According to PBEsol on HSE06 geometries, a technetium dopant on a hafnium site in monoclinic HfO<sub>2</sub> in P2<sub>1</sub>/c, no. 14 (charge 0, spin 3/2, about C1 symmetry, nucleus: O with 1 Tc at 2.13 Å and 3 Hf at 2.15 to 2.27 Å, 2.13 Å from the atom with the most spin) has an isotropic ¹⁷O hyperfine coupling a of -3.20 MHz, an axial ¹⁷O hyperfine coupling b (A∥ = a + 2b) of 1.77 MHz, a quadrupole coupling eQVzz/h of ¹⁷O of -1.84 MHz and a net spin on the atom (in its Voronoi cell) of 0.068 electrons.
At the DD-PBE0 on HSE06 geometries level, F on O's site next to Mg on Al's site in theta-Al2O3 in C2/m (charge +1, spin 1/2, on the O site with 3 Al at a mean 1.83 Å and the Al site with 6 O at a mean 1.93 Å, about C1 symmetry, nucleus: O with 3 Al at 1.76 to 1.89 Å, 2.95 Å from the atom with the most spin) (remark: HSE06, which gave the structure, may spread the hole too far) shows an isotropic ¹⁷O hyperfine coupling a of -5.68 MHz, an axial ¹⁷O hyperfine coupling b (A∥ = a + 2b) of -4.89 MHz, a quadrupole coupling eQVzz/h of ¹⁷O of 2.61 MHz and a net spin on the atom (in its Voronoi cell) of 0.025 electrons.
According to DD-PBE0 on HSE06 geometries, Ga on Zr's site next to Nb on Zr's site in monoclinic ZrO2 in P21/c (charge -1, spin 1/2, about C1 symmetry, nucleus: O with 1 Nb at 2.13 Å and 3 Zr at 2.16 to 2.28 Å, 2.13 Å from the atom with the most spin) has an isotropic ¹⁷O hyperfine coupling a of 0.83 MHz, an axial ¹⁷O hyperfine coupling b (A∥ = a + 2b) of -2.66 MHz, a quadrupole coupling eQVzz/h of ¹⁷O of 1.12 MHz and a net spin on the atom (in its Voronoi cell) of 0.024 electrons.
According to DD-PBE0 on HSE06 geometries, a hafnium–magnesium defect pair (Hf<sub>Ga</sub>–Mg<sub>Ga</sub>) in β-Ga<sub>2</sub>O<sub>3</sub> (charge +1, spin 1/2, on the Ga site with 6 O at a mean 2.00 Å and the Ga site with 6 O at a mean 2.00 Å, about C1 symmetry, nucleus: O with 3 Ga at 1.85 to 1.93 Å, 2.75 Å from the atom with the most spin) has an isotropic ¹⁷O hyperfine coupling a of -5.66 MHz, an axial ¹⁷O hyperfine coupling b (A∥ = a + 2b) of -5.97 MHz, a quadrupole coupling eQVzz/h of ¹⁷O of 6.66 MHz and a net spin on the atom (in its Voronoi cell) of 0.031 electrons.
According to PBEsol on HSE06 geometries, a tungsten dopant on a hafnium site in ZrHfO<sub>4</sub> in Pc, no. 7 (polar orthorhombic phase, Hf and Zr in alternate (001) planes, charge -2, spin 1, about C1 symmetry, nucleus: O with 1 Hf at 2.10 Å, 1 W at 2.10 Å and 2 Zr at 2.14 to 2.20 Å, 2.1 Å from the atom with the most spin) (remark: this charge is never the stable one) has an isotropic ¹⁷O hyperfine coupling a of 0.95 MHz, an axial ¹⁷O hyperfine coupling b (A∥ = a + 2b) of 1.91 MHz, a quadrupole coupling eQVzz/h of ¹⁷O of -1.48 MHz and a net spin on the atom (in its Voronoi cell) of 0.057 electrons.
At the DD-PBE0 on HSE06 geometries level, a zinc dopant on a germanium site in rutile GeO<sub>2</sub> in P4<sub>2</sub>/mnm, no. 136 (charge +1, spin 3/2, about C2h symmetry, nucleus: O with 3 Ge at 1.88 to 1.90 Å, 4.8 Å from the atom with the most spin, mean of 2 alike) shows an isotropic ¹⁷O hyperfine coupling a of -0.86 MHz, an axial ¹⁷O hyperfine coupling b (A∥ = a + 2b) of -1.76 MHz, a quadrupole coupling eQVzz/h of ¹⁷O of 8.13 MHz and a net spin on the atom (in its Voronoi cell) of 0.028 electrons.
At the r²SCAN on HSE06 geometries level, a zinc–zirconium defect pair (Zn<sub>In</sub>–Zr<sub>In</sub>) in c-In<sub>2</sub>O<sub>3</sub> (charge +1, spin 1/2, on the In site with 6 O at a mean 2.19 Å and the In site with 6 O at a mean 2.19 Å, about C1 symmetry, nucleus: O with 1 Zn at 2.05 Å and 3 In at 2.19 to 2.24 Å, 2.86 Å from the atom with the most spin) (remark: in a test radical the isotropic part was over 25% off the all-electron value) shows an isotropic ¹⁷O hyperfine coupling a of -6.54 MHz and an axial ¹⁷O hyperfine coupling b (A∥ = a + 2b) of -9.52 MHz.
At the PBEsol on HSE06 geometries level, a tin–copper defect pair (Sn<sub>Si</sub>–Cu<sub>i</sub>) in α-quartz SiO<sub>2</sub> in P3<sub>2</sub>21, no. 154 (charge 0, spin 1/2, about C1 symmetry, nucleus: O with 1 Si at 1.61 Å, 1 Cu at 2.05 Å and 1 Sn at 2.11 Å, 2.11 Å from the atom with the most spin) (remark: this charge is never the stable one) shows an isotropic ¹⁷O hyperfine coupling a of -119 MHz, an axial ¹⁷O hyperfine coupling b (A∥ = a + 2b) of -24.0 MHz, a quadrupole coupling eQVzz/h of ¹⁷O of -2.54 MHz and a net spin on the atom (in its Voronoi cell) of 0.156 electrons.
At the DD-PBE0 on HSE06 geometries level, a palladium dopant on a magnesium site in B1 MgO (charge +1, spin 1/2, about D4h symmetry, nucleus: O with 1 Pd at 2.05 Å and 5 Mg at 2.12 to 2.19 Å, 2.05 Å from the atom with the most spin, mean of 4 alike) shows an isotropic ¹⁷O hyperfine coupling a of -12.8 MHz, an axial ¹⁷O hyperfine coupling b (A∥ = a + 2b) of -3.76 MHz, a quadrupole coupling eQVzz/h of ¹⁷O of -5.94 MHz and a net spin on the atom (in its Voronoi cell) of 0.016 electrons.
At the DD-PBE0 on HSE06 geometries level, a bismuth dopant on a zinc site in wurtzite ZnO (charge +2, spin 1/2, about C3v symmetry, nucleus: O with 4 Zn at 1.93 to 1.98 Å, 5.3 Å from the atom with the most spin, mean of 3 alike) shows an isotropic ¹⁷O hyperfine coupling a of -2.84 MHz, an axial ¹⁷O hyperfine coupling b (A∥ = a + 2b) of -0.69 MHz, a quadrupole coupling eQVzz/h of ¹⁷O of -0.41 MHz and a net spin on the atom (in its Voronoi cell) of 0.004 electrons.
According to PBEsol on HSE06 geometries, a phosphorus–yttrium defect pair (P<sub>Si</sub>–Y<sub>Zr</sub>) in tetragonal ZrSiO<sub>4</sub> in I4<sub>1</sub>/amd, no. 141 (charge +1, spin 1/2, about Cs symmetry, nucleus: O with 1 Si at 1.63 Å and 2 Zr at 2.15 to 2.27 Å, 2.72 Å from the atom with the most spin, mean of 2 alike) has an isotropic ¹⁷O hyperfine coupling a of -2.55 MHz, an axial ¹⁷O hyperfine coupling b (A∥ = a + 2b) of -7.48 MHz, a quadrupole coupling eQVzz/h of ¹⁷O of -2.29 MHz and a net spin on the atom (in its Voronoi cell) of 0.047 electrons.